crystal, symmetry, case, functional, unit cell dimension a [angstrom], lattice constant c [angstrom], crystallographic density D_x [g cm⁻³], avg. NN distance r_NN [angstrom], minimum first-shell distance around Sr [angstrom], maximum first-shell bond length around strontium [angstrom]
Ti2ZrSr3O9, No. 164, -3% [0001] uniaxial strain, LDA, 5.615, 6.635, 5.443, 2.091, 2.731, 2.808